First-principles data

[r2SCAN+U+rVV10] Fe3TeI5 in Cm: formation energy from the elements = -0.24 eV/atom
[r²SCAN] TaCuSi in Pnma, (210) surface: workfunction = 4.70 eV
[r²SCAN] Sc2Fe3Ag3O3F12 in R32: formation energy from the elements = -2.54 eV/atom
[r²SCAN] WBO4 in I41/amd: formation energy from the elements = -2.27 eV/atom
[r2SCAN+rVV10] OsTh2Te in P63/mmc: formation energy from the elements = -0.94 eV/atom
[r²SCAN] PdNi3Cr3 in Imm2: magnetization M = 0.00 μB per atom
[r2SCAN+U] Tc2CrO2F7 in C2: atomic volume = 12.5 A^3/atom
[r²SCAN] AlGe5 in Cmcm, no spin: atomic volume = 22.0 A^3/atom